Computed values

formula	system	theory	remark	result
otherwise H-covered Si(001)-2×1	reaction SiH3Cl(g) → SiH2Cl* + H* (dissociative adsorption) at the two atoms of one dimer (bare Si and bare Si), 2.36 nm² cell	transition-state theory on HSE06-D3(BJ)//r2SCAN+rVV10	r2SCAN+rVV10 missed its lab check on barriers	log10 k_ads→TS (k in s⁻¹) at 1000 °C 11.9
otherwise H-covered Si(001)-2×1	reaction GeCl4(g) → GeCl3* + Cl* (dissociative adsorption) at the two atoms of one dimer (bare Ge and bare Ge), 2.36 nm² cell	transition-state theory on r2SCAN+rVV10	this method missed its lab check on barriers	log10 k_ads→TS (k in s⁻¹) at 800 °C 11.4; log10 k_ads→TS (k in s⁻¹) at 1000 °C 11.5